Simulation summary

Li3 P1 S4 (space group Pmn2<sub>1</sub>) / r2SCAN shifted to the HSE06 gap / static refractive index n(0) 2.03 / high-frequency dielectric constant 4.11 / real part of the complex refractive index at 589 nm 2.09 / long-wavelength birefringence 0.009 / birefringence Δn at 589 nm 0.009 / Abbe value 24